Computed values

compound & space group & case & method & remark & ionisation energy [eV] \\
\hline
MgPSe$_{3}$ & - & silicon dopant on a phosphorus site in a sheet, 12.5% Si doping & HSE06 & - & 6.7 \\
ZnCd$_{4}$S$_{5}$ & - & (010) thin film, ≈10-Å-thick layer, film plane {110} in the underlying cubic frame, outermost S exchanged for O & HSE06 & - & 6.0 \\
(101)-oriented AuNiBaP surface & P4/nmm & 3.7 Å thick film & r2SCAN & - & 4.4 \\
HfZr2S6 & P-31m & sheet, 1 layer & LDA & - & 6.6 \\
(11$\bar{2}$0)-oriented TiNiLa$_{2}$O$_{6}$ surface & R$\bar{3}$ & 5.6 Å thick film & r2SCAN & not the ground state & 5.1 \\
(11$\bar{2}$0)-oriented Zn$_{2}$CdMgTe$_{4}$ surface & R3m & 6.6 Å thick film & PBEsol & - & 5.3 \\
ZrHf$_{2}$S$_{4}$Se$_{2}$ & C2 & two-dimensional structure, 1L & r2SCAN & - & 6.4 \\
(001)-oriented BiCuO$_{3}$ surface & P2$_{1}$/c & 8.4 Å thick film & r2SCAN+D3(BJ)-ATM & - & 5.6 \\
(001)-oriented Ba$_{2}$Si$_{3}$O$_{8}$ surface & P2$_{1}$/c & 13.9 Å thick film & vdW-DF2 & - & 3.9 \\
(10$\bar{1}$0)-oriented VRbBr$_{3}$ surface & P6$_{3}$/mmc & 12.7 Å thick film & HSE06 & - & 4.7 \\
(100)-oriented Pb$_{5}$Se$_{2}$Te$_{3}$ surface & Immm & 8.9 Å thick film & WC & doubtful: the cells may differ in a second way, such as a distortion that only some of them made, so their differences needn't come from the stated change & 4.6 \\
CdGeN2 & Pna21 & (010) surface, 13.7 Å film & TASK & - & 5.6 \\
(100)-oriented LaO$_{2}$ surface & Immm & 11.1 Å thick film & BLYP & - & 3.1 \\
CsRbSb2S4 (100) surface & C2 & t_film = 11.8 Å & vdW-DF-C09 & - & 4.4 \\
(100)-oriented ZnTl$_{2}$F$_{4}$ surface & I4/mmm & 8.2 Å thick film & HSE06 & - & 7.2 \\
HfSn$_{2}$SiO$_{6}$ & R3 & two-dimensional structure, 3-layer slab & HSEsol & doubtful & 5.1 \\
(001)-oriented Al$_{3}$Fe surface & P4$_{2}$/mnm & 15.7 Å thick film & PBEsol & - & 3.9 \\
(11$\bar{2}$0)-oriented Al$_{2}$In$_{2}$NP$_{3}$ surface & P3m1 & 9.6 Å thick film & PBEsol & - & 5.3 \\
Cs2PbBrI3 & Immm & (100) surface, 8.8 Å film & r2SCAN & - & 5.2 \\
(010)-oriented TaLi$_{2}$O$_{3}$ surface & C2/m & 13.2 Å thick film & TASK & - & 3.2 \\
(100)-oriented VCs$_{2}$Cl$_{4}$Br$_{2}$ surface & I4/mmm & 11.0 Å thick film & r2SCAN & - & 6.3 \\
ZrBaN$_{2}$ & - & (100) thin film, t ≈ 10 Å, outermost Ba atoms replaced with Sr & vdW-DF3-opt2 & - & 3.2 \\
PtHf$_{2}$Se$_{4}$Te$_{2}$ & Cm & two-dimensional structure, 2-layer slab & HSE06+D3 & doubtful & 5.2 \\
(111)-oriented MgBa$_{2}$H$_{6}$ surface & Fm$\bar{3}$m & 4.6 Å thick film & rev-vdW-DF2 & - & 4.1 \\
(010)-oriented SnCd$_{2}$Cs$_{2}$Te$_{4}$ surface & C2/m & 4.6 Å thick film & PBEsol & - & 4.2 \\
PtS$_{2}$ & R$\bar{3}$m & two-dimensional structure, 3-layer slab & LDA & - & 5.9 \\
CsCo3O6 & C2/m & (100) surface, 9.4 Å film & HSE06 & - & 6.9 \\
In$_{2}$Te$_{5}$ & C2/m & two-dimensional structure, 1L & LDA & - & 5.2 \\
In3AsSSe2 & Pmn21 & (100) surface, 8.2 Å film & r2SCAN+D3(BJ)-ATM & - & 5.8 \\
(010)-oriented Cd$_{2}$Tl$_{3}$I$_{7}$ surface & Pbam & 22.1 Å thick film & r2SCAN & - & 5.9 \\
ZrS$_{2}$I$_{2}$ & - & selenium dopant on an iodine site in a sheet, 1 of 12 replaced & r2SCAN & - & 6.3 \\
(001)-oriented CdGeO$_{3}$ surface & C2/c & 5.3 Å thick film & LDA & - & 6.3 \\